Calculated properties

WC predicts that Fe substituting for Ta in Ta2O5 [Cmmm] (1 in 8) has a net magnetic moment of the simulation cell (spin only) of 3 μ_B and a maximum site-projected spin moment of 2.036 μ_B.